With DFT (LDA), we obtain for the (001) surface of Cd3O2Cl2 (P21/c) (6.0 Å film) an ionization energy of 6.72 eV.

Calculations on As_Te in tetragonal BeZn₃Te₄ (I4̄2m, No. 121) (1 out of 16) with DFT-r2SCAN yield a lattice constant a of 5.949 Å, a lattice constant c of 11.99 Å, a mean distance from the doped site to its 4 nearest neighbours of 2.372 Å and a change in volume per atom of -1.712 %.